Calculated properties

1. Ta<sub>2</sub>MoFe [Fm-3m, no. 225]: PET-OMat-S (machine-learned potential) (remark: without LO-TO splitting) ω<sub>max</sub>(Γ) 248 cm-1
2. SrMgNiGa [R3m]: SevenNet-l3i5 (machine-learned potential) (remark: without LO-TO splitting) ω<sub>max</sub>(Γ) 255 cm-1
3. barium bismuth oxyborate [C2/m, no. 12]: MACE-MPA-0 (machine-learned potential) (remark: without LO-TO splitting) ω<sub>max</sub>(Γ) 1238 cm-1
4. Ba<sub>4</sub>SrAu<sub>5</sub> [P4/mmm, no. 123]: PET-MAD-S 1.6 (machine-learned potential) (remark: without LO-TO splitting) ω<sub>max</sub>(Γ) 137 cm-1
5. TiVC [I4<sub>1</sub>md, no. 109]: PET-OMat-S (machine-learned potential) (remark: without LO-TO splitting) ω<sub>max</sub>(Γ) 748 cm-1
6. PtNi<sub>2</sub>Cu<sub>3</sub> [Cm, no. 8]: EAM (force field) (remark: without LO-TO splitting) ω<sub>max</sub>(Γ) 294 cm-1
7. CaRhSb2 [P4/nmm]: PET-OMat-S (machine-learned potential) (remark: without LO-TO splitting) ω<sub>max</sub>(Γ) 194 cm-1
8. Ag<sub>2</sub>SnTiS<sub>4</sub> [Pmn2<sub>1</sub>, no. 31]: PET-OMat-S (machine-learned potential) (remark: without LO-TO splitting) ω<sub>max</sub>(Γ) 410 cm-1